Computed values

| Formula | Symmetry | System | Method | Remark | Result |
|---|---|---|---|---|---|
| CrAs2Se6 | R3 | +0.8% biaxial strain in the (0001) plane | DFT-HSE06 | - | magnetic moment 0.22 μB/atom |
| TaTiSi3C5 | Cm | -2% uniaxial strain along [001] | DFT-r2SCAN | - | longest Ta bond length in the first coordination shell 2.068 angstrom; average lateral strain 0.488 % |
| VWS₃Se | P3m1 | under an applied pressure of 6 GPa | HISS | - | calculated E_gap 0.00 eV |
| Rh₅NiAl₆ | Cmmm | - | DFT-r2SCAN | - | enthalpy of formation -1.06 eV/atom |
| Li₂BaCrO₄ | I4̄2m | ↑↑↓↓ spin order | TPSSh | - | maximum spin magnetic moment on a single atom 1.772 μ_B |
| SiO₂ (silicon(IV) oxide) | Ia3̄d | (111) biaxial strain, ε∥ = +1.5%, ε⊥ = 0 | DFT-r2SCAN | - | total energy per atom referenced to zero strain 5.252 meV per atom; average in-plane stress (tensile positive) 3.219 GPa |
| Ni2Cu | P-3m1 | -1.5% biaxial strain in the (0001) plane | DFT-PBEsol | - | strain perpendicular to the (0001) plane 0.952 % |
| GeSbTe₃ | P2₁/m | sheared by +0.75% between the [010] and [100] axes | DFT-HSE06 | - | calculated E_gap 0.00 eV |
| WCl₆ (tungsten(VI) chloride) | R3̄ | sheared by +6.75% between the [11̄00] and [112̄0] axes | HSE06+D3 | - | ⟨dNN⟩ 2.279 angstrom; minimum first-shell distance around Cl 2.278 angstrom; longest Cl bond length in the first coordination shell 2.281 angstrom |
| RhCoAl2 | P4/mmm | P4/mmm order with 33% unlike pairs | DFT-r2SCAN | - | mean density of states in a window of roughly ±0.4 eV centred on EF 0.257 states/eV per atom; electron spin polarization in an energy window around EF 39.55 %; maximum spin magnetic moment on a single atom 0.553 μ_B |
| Ti₂V₂C₃ | R3m | - | rev-vdW-DF2 | - | mean density of states in a window of roughly ±0.2 eV centred on EF 0.507 states/eV per atom |
| double perovskite NaBa₂O₆I | - | - | WC | - | Voigt-Reuss-Hill Poisson ratio ν_VRH 0.248; polycrystalline longitudinal elastic wave velocity vl 5.082 km s⁻¹; transverse sound velocity vt of the polycrystalline aggregate 2.941 km s⁻¹; θD from elastic constants 396.7 K |
| Ruddlesden–Popper Sr₄Cr₃O₁₀ | - | - | DFT-r2SCAN | not the ground state; doubtful: the cell may not be fully relaxed | atomic volume 11.9 Å³/atom |
| B₄P₃Sb | Amm2 | - | SevenNet-l3i5 (machine-learned potential) | - | bulk modulus K 187 GPa |
| Be₂CuScTe₄ | Aem2 | - | DFT-HSE06 | - | atomic volume 26.4 Å³/atom |
| CaCr2O5 | P21/m | - | DFT-r2SCAN | not the ground state; doubtful: this method may have relaxed the cell to another structure than the given one | maximum spin magnetic moment on a single atom 1.888 μ_B |